Computed values

| Formula | Symmetry | Theory | Remark | Heat of formation [eV per atom] | observed |
|---|---|---|---|---|---|
| cubic Na2CdSi (sodium cadmium silicide) | F-43m, #216 | PBE | - | 0.03 | - |
| orthorhombic ordered NaMgSb0.5As0.5 | Pmma, #51 | PBE | doubtful: it includes the strain energy of another functional's geometry | -0.57 | - |
| hexagonal HfSi (hafnium monosilicide) | P6_3/mmc, #194 | PBE | - | -0.44 | HfSi (Pnma): formation enthalpy = -142.26 kJ/mol |
| orthorhombic Ta2O5 (ditantalum pentoxide) | Pmmn, #59 | PBE | - | -2.85 | Ta2O5 (phase not stated): formation enthalpy = -2050 kJ/mol (298 K) |